Computed values

Within r²SCAN+rVV10, ZrO2 in the tetragonal P42/nmc structure with Nd replacing 6.25% of the cations, charge-balanced by vacancies on 1.56% of the O sites (zero pressure, one Zr30Nd2O63 SQS) is found to have an effective coordination number of Nd of 7.9, a mean bond length of Nd of 2.389 Å, an effective coordination number of Zr of 6.7, a mean bond length of Zr of 2.154 Å, an effective coordination number of O of 3.4 and a mean bond length of O of 2.165 Å.